HSE06-D3(BJ)//r2SCAN+rVV10 predicts that the reaction Hf(NMe2)4 → HfC8H24N4(H)* (in which the surface's O-H bond parts, with what it took from the surface in brackets; Hf(NMe2)4 = tetrakis(dimethylamido)hafnium) at a full inhibitor layer of 1-octanethiol (bound by OctSH + OH* → C8H17S* + H2O; 4.2 per nm²) on amorphous HfO2 film surface with an areal OH density of 6.7/nm² (1.19 nm² cell) (remark: not checked against measurements; from a constrained structure, not a true saddle; one patch of a glass that a learned potential made) has a transition-state energy relative to the separated reactants of 3.31 eV and a reaction barrier from the adsorbed state of 3.96 eV.

transition-state theory on r2SCAN+rVV10 gives Mo(CO)6 adsorbed on a full inhibitor layer of hexafluoroacetylacetone (enol) (bound by Hhfac → C5HO2F6* + ½ H2; 2.8 per nm²) on pristine (100) surface of TiN (1.78 nm² cell) (remark: not checked against measurements; its electronic state is in doubt; with estimated vibrations) a log10(k_des/s⁻¹) for molecular desorption at 150 °C of 12.2.

transition-state theory on optB88-vdW//r2SCAN+rVV10 predicts that the reaction [C4H9S]* + MoO2Br2 → Br* + [C4H9S]MoO2Br* at a full inhibitor layer of butanethiol (bound by BuSH → C4H9S* + ½ H2; 6.1 per nm²), less one molecule per cell, on clean W(110) surface (1.48 nm² cell, gas at 10 Pa) (remark: not checked against measurements; from a constrained structure, not a true saddle; the adsorbed precursor is ionized, so this holds only at about one per cell; the reference layer relaxed to a lower form; the top may be a constrained point on the way into the layer; with estimated vibrations) has an Arrhenius activation energy at 400 °C, relative to the adsorbed state of 0.78 eV and a common logarithm of the forward reaction rate coefficient (per second, from the adsorbed state) at 400 °C of 6.3.

r2SCAN+rVV10 gives the reaction C2H5S* + H2O → C2H6S + OH* at a full inhibitor layer of diethyl sulfide (bound by Et2S → C2H5S* + C2H5*; 2.5 per nm²) on clean Ru(0001) surface (1.57 nm² cell) (remark: the reference surface relaxed to a lower form) a H–S separation at the saddle point for the bond that forms of 1.39 Å, an O–H separation at the saddle point for the bond that breaks of 1.81 Å, a smallest of the 3 scissile sulfur–ruthenium bond distances at the transition state of 2.30 Å, a longest sulfur–ruthenium distance in the transition state among the 3 such bonds broken in the reaction of 2.97 Å, a lower bound on the imaginary frequency of the transition state of 107 cm^-1 and a ΔE_ZPE of the transition state with respect to the isolated reactants of 0.02 eV.

transition-state theory on ωB97M-V//r2SCAN+rVV10 predicts that the reaction O-[C10H23Si]* + Ru(EtCp)2 → O-Ru(EtCp)* + [C10H23Si]EtCp (Ru(EtCp)2 = bis(ethylcyclopentadienyl)ruthenium) at a full inhibitor layer of (dimethylamino)dimethyl(octyl)silane (bound by SiMe2(nOct)(NMe2) + H* → SiC10H23* + C2H7N; 2.8 per nm²) on amorphous SiO2 film surface with an areal OH density of 4.1/nm² (1.45 nm² cell, gas at 10 Pa) (remark: not checked against measurements; a structure isn't fully relaxed; from a constrained structure, not a true saddle; one patch of a glass that a learned potential made; the slab has a lower form; with estimated vibrations) has an Arrhenius activation energy at 250 °C, relative to the adsorbed state of 5.61 eV, a common logarithm of the forward reaction rate coefficient (per second, from the adsorbed state) at 250 °C of -43.0 and a log10 of the reaction probability per surface collision at 250 °C of -50.2.

optB88-vdW//r2SCAN+rVV10 gives the reaction Ru(EtCp)(dmpd) → C14H19Ru* + H* (by C-H scission; Ru(EtCp)(dmpd) = (2,4-dimethylpentadienyl)(ethylcyclopentadienyl)ruthenium) at a full inhibitor layer of aniline (bound by aniline → C6H6N* + ½ H2; 5.4 per nm²), less one molecule per cell, on clean Cu(111) surface (1.48 nm² cell) (remark: not checked against measurements; a structure isn't fully relaxed; a surface atom is drawn up, over an unknown barrier; from a constrained structure, not a true saddle) a transition-state energy relative to the separated reactants of 2.30 eV, a reaction barrier from the adsorbed state of 3.11 eV and a ΔE_TS, inhibited minus uninhibited surface, each at its best site of 2.11 eV.